Compound, Case, Method, Remark, Result
SiO2 on Si0.75Ge0.25(110) strained to Si, "Si dangling bond (backed by three Si, a centre of the Pb family) near the interface, 0.8 Å into the Si0.75Ge0.25 from interface 2", HSE, one site in one model; this method failed its lab check on Si and SiC, "E(0/-1) − E_V, with E_V of Si0.75Ge0.25 0.85 eV"
Ge vacancy close to the interface of a Si0.75Ge0.25 epilayer pseudomorphically strained to Si(001), "0.7-Å depth into Si0.75Ge0.25 relative to interface 1, bonded to 4 Si atoms", r²SCAN, one site in one model; one charge is only metastable; a nearby site is lower; a lower state of another sort isn't counted; the same calculation in HSE06 missed its lab check, "E(+2/+1) − E_V, with E_V of Si0.75Ge0.25 -0.25 eV; E(+1/0) − E_V, with E_V of Si0.75Ge0.25 -0.22 eV"